{"formula": "slab of Ge(100)-(2×1) with one OH and one H bonded to every dimer, OH lining one side of the row and H the other", "case": "etch step (*Ge)2(*GeH)Ge(OH) + HF(g) + H2O(g) → (*Ge)2GeF(OH) + *GeH2 + H2O(g) (HF breaking the Ge-Ge dimer bond, with H2O as the proton's relay), at the Ge (initially O 1.80 Å, Ge 2.44/2.45/2.51 Å) where the 2.51 Å bond breaks, 1.28 nm² cell area", "xc": "r²SCAN+rVV10", "interatomic distance between the newly bonded Ge and F atoms in the product [Å]": 1.77, "interatomic distance between the newly bonded Ge and H atoms in the product [Å]": 1.52}